Calculated properties

With r²SCAN, we obtain for Cs2Rb3CuSb2 [R3m] a formation enthalpy of -0.49 eV/atom.